Formula	System	Theory	Remark	Result
Cu (111), bare	reaction [C5H4N]* + Ru(PhEt)(Et-chd) → [C5H4N]Ru(PhEt)* + Et-chd (Ru(PhEt)(Et-chd) = (1-ethyl-1,4-cyclohexadiene)(ethylbenzene)ruthenium) at a full inhibitor layer of pyridine (bound by pyridine → C5H4N* + ½ H2; 4.7 per nm²), 1.48 nm² cell, gas at 10 Pa	transition-state theory on rev-vdW-DF2//r2SCAN+rVV10	not checked against measurements; a surface atom is drawn up, over an unknown barrier; from a constrained structure, not a true saddle; with estimated vibrations	Arrhenius activation energy referenced to the adsorbed state at 250 °C 3.49 eV; decadic logarithm of the rate coefficient in s⁻¹ for reaction out of the adsorbed state at 250 °C -17.8; log10 γ (γ = reaction probability per collision) at 250 °C -32.1
methylated a-SiO₂ (SiOCH model) with 2.8 Si-CH₃ and 1.4 OH per nm²	reaction O-H* + Ni(dmap)2 → O-Ni(dmap)* + Hdmap (Ni(dmap)2 = bis(1-dimethylamino-2-propoxo)nickel) at a full inhibitor layer of (dimethylamino)trimethylsilane (bound by SiMe3(NMe2) + H* → SiC3H9* + C2H7N; 0.7 per nm²), 1.45 nm² cell, gas at 10 Pa	transition-state theory on rev-vdW-DF2//r2SCAN+rVV10	not checked against measurements; an unconfirmed saddle; one patch of a glass that a learned potential made; the slab may have a lower form; with estimated vibrations	Arrhenius activation energy referenced to the adsorbed state at 250 °C 1.16 eV; decadic logarithm of the rate coefficient in s⁻¹ for reaction out of the adsorbed state at 250 °C 3.1; decadic logarithm of the reverse reaction rate constant, k in s⁻¹, at 250 °C 10.3; log10 γ (γ = reaction probability per collision) at 250 °C -9.9
amorphous WO₃ with 4.1 OH/nm² (model of the native oxide on W)	reaction C2H3O2* + H2 → AcOH + H* at a full inhibitor layer of acetic acid (bound by AcOH + OH* → C2H3O2* + H2O; 3.4 per nm²), 1.46 nm² cell, gas at 10 Pa	transition-state theory on ωB97M-V//r2SCAN+rVV10	r2SCAN+rVV10 missed its lab check on layers' densities and losses; from a constrained structure, not a true saddle; one patch of a glass that a learned potential made; the reference surface relaxed to a lower form; with estimated vibrations	Arrhenius activation energy referenced to the adsorbed state at 250 °C 1.17 eV; decadic logarithm of the rate coefficient in s⁻¹ for reaction out of the adsorbed state at 250 °C 0.4; log10 γ (γ = reaction probability per collision) at 250 °C -11.9
bare Mo(110)	reaction Ru(acac)2(CO)2 → C12H13O6Ru* + H* (by C-H scission; Ru(acac)2(CO)2 = bis(acetylacetonato)dicarbonylruthenium), 1.54 nm² cell, gas at 10 Pa	transition-state theory on rev-vdW-DF2//r2SCAN+rVV10	this method missed its lab check on sticking probabilities; a lower path may exist; the adsorbed molecule has a nearly broken bond; with estimated vibrations	Arrhenius activation energy referenced to the adsorbed state at 250 °C 0.45 eV; decadic logarithm of the rate coefficient in s⁻¹ for reaction out of the adsorbed state at 250 °C 7.6
Si(100)-(2×1), with one H on each dimer atom, carrying the product of Si-H* + Ru(dmpd)2 → Si-Ru(dmpd)* + Hdmpd (with further changes of bonds)	reaction RuH(dmpd)* + H2 → RuH2* + Hdmpd, 1.18 nm² cell, gas at 10 Pa	transition-state theory on optB88-vdW//r2SCAN+rVV10	not checked against measurements; a higher saddle may lie on the way; includes a rearrangement of the surface; other bonds change too; the precursor's own reaction is doubtful	Arrhenius activation energy referenced to the adsorbed state at 250 °C 0.97 eV; decadic logarithm of the rate coefficient in s⁻¹ for reaction out of the adsorbed state at 250 °C 5.5; log10 of the site-normalised forward rate (s⁻¹) at 250 °C, reverse step neglected -4.7
HfO₂ (amorphous, bare surface)	reaction RuCp2 → Ru(C5H5)* + C5H5* (RuCp2 = bis(cyclopentadienyl)ruthenium), 1.19 nm² cell, gas at 10 Pa	transition-state theory on HSE06-D3(BJ)//r2SCAN+rVV10	r2SCAN+rVV10 missed its lab check on sticking probabilities; an approximate top, which may be no true saddle; one patch of a glass that a learned potential made	Arrhenius activation energy referenced to the adsorbed state at 250 °C 1.71 eV; decadic logarithm of the rate coefficient in s⁻¹ for reaction out of the adsorbed state at 250 °C -3.5; decadic logarithm of the reverse reaction rate constant, k in s⁻¹, at 250 °C -0.5; log10 of the site-normalised forward rate (s⁻¹) at 250 °C, reverse step neglected -4.7
clean (100) surface of TiN	reaction [C4H9S]* + Mo(MeCp)(CO)2(NO) → [C4H9S]Mo(MeCp)(CO)(NO)* + CO (Mo(MeCp)(CO)2(NO) = dicarbonyl(methylcyclopentadienyl)(nitrosyl)molybdenum) at a full inhibitor layer of butanethiol (bound by BuSH → C4H9S* + ½ H2; 5.6 per nm²), 1.78 nm² cell, gas at 10 Pa	transition-state theory on rev-vdW-DF2//r2SCAN+rVV10	not checked against measurements; from a constrained structure, not a true saddle; the reference layer relaxed to a lower form; with estimated vibrations	Arrhenius activation energy referenced to the adsorbed state at 250 °C 4.58 eV; decadic logarithm of the rate coefficient in s⁻¹ for reaction out of the adsorbed state at 250 °C -33.7
W (110), bare	reaction ZrCp(NMe2)3 → C11H22N3Zr* + H* (by C-H scission; ZrCp(NMe2)3 = (cyclopentadienyl)tris(dimethylamido)zirconium) at a full inhibitor layer of butanethiol (bound by BuSH → C4H9S* + ½ H2; 6.1 per nm²), 1.48 nm² cell, gas at 10 Pa	transition-state theory on r2SCAN+rVV10	not checked against measurements; from a constrained structure, not a true saddle; with estimated vibrations	Arrhenius activation energy referenced to the adsorbed state at 250 °C 7.07 eV; log10 A (s⁻¹), reaction from the adsorbed state, 250 °C 8.0; decadic logarithm of the rate coefficient in s⁻¹ for reaction out of the adsorbed state at 250 °C -60.2; log10 γ (γ = reaction probability per collision) at 250 °C -75.5
non-crystalline InGaZnO₄ with 6.9 surface OH groups per square nanometer	reaction O-H* + Hf(NEtMe)4 → O-Hf(NEtMe)3* + HNEtMe (Hf(NEtMe)4 = tetrakis(ethylmethylamido)hafnium), 2.33 nm² cell, gas at 10 Pa	transition-state theory on r2SCAN+rVV10	this method missed its lab check on sticking probabilities; includes a rearrangement of the surface; one patch of a glass that a learned potential made; other bonds change too; the adsorbed molecule has a nearly broken bond; the slab has a lower form	Arrhenius activation energy referenced to the adsorbed state at 250 °C 0.03 eV; log10 A (s⁻¹), reaction from the adsorbed state, 250 °C 12.8; decadic logarithm of the rate coefficient in s⁻¹ for reaction out of the adsorbed state at 250 °C 12.5
hydroxylated wurtzite ZnO(0001), with 5.6 bridging OH per nm²	reaction [C6H5N]H* + MoCl5 → [C6H5N]MoCl4* + HCl at a full inhibitor layer of aniline (bound by aniline + OH* → C6H6N* + H2O; 4.9 per nm²), 1.44 nm² cell, gas at 10 Pa	transition-state theory on rev-vdW-DF2//r2SCAN+rVV10	not checked against measurements; from a constrained structure, not a true saddle; the adsorbed precursor is ionized, so this holds only at about one per cell; the polar slab has an unscreened field; with estimated vibrations	Arrhenius activation energy referenced to the adsorbed state at 400 °C 4.41 eV; decadic logarithm of the rate coefficient in s⁻¹ for reaction out of the adsorbed state at 400 °C -21.0
disordered RuO2 layer on Ru(0001), with 3.8 OH per nm² (a model of ruthenium's native oxide)	reaction [C4H9S]* + Hf(NMe2)4 → NMe2* + [C4H9S]Hf(NMe2)3 (Hf(NMe2)4 = tetrakis(dimethylamido)hafnium) at a full inhibitor layer of butanethiol (bound by BuSH + OH* → C4H9S* + H2O; 3.8 per nm²), 1.57 nm² cell, gas at 10 Pa	transition-state theory on r2SCAN+rVV10	not checked against measurements; from a constrained structure, not a true saddle; its electronic state is in doubt; one patch of a glass that a learned potential made; with estimated vibrations	Arrhenius activation energy referenced to the adsorbed state at 250 °C 1.77 eV; decadic logarithm of the rate coefficient in s⁻¹ for reaction out of the adsorbed state at 250 °C -7.0; log10 γ (γ = reaction probability per collision) at 250 °C -16.2
a-MoO₃ surface (4.1 OH nm⁻²) representing the native oxide of molybdenum	reaction C2H3O2* + H2 → AcOH + H* at a full inhibitor layer of acetic acid (bound by AcOH + OH* → C2H3O2* + H2O; 4.1 per nm²), 1.46 nm² cell, gas at 10 Pa	transition-state theory on r2SCAN+rVV10	this method missed its lab check on layers' densities and losses; an upper limit; from a constrained structure, not a true saddle; one patch of a glass that a learned potential made; the reference surface relaxed to a lower form; with estimated vibrations	Arrhenius activation energy referenced to the adsorbed state at 250 °C 1.34 eV; log10 A (s⁻¹), reaction from the adsorbed state, 250 °C 11.6; decadic logarithm of the rate coefficient in s⁻¹ for reaction out of the adsorbed state at 250 °C -1.3; log10 γ (γ = reaction probability per collision) at 250 °C -14.2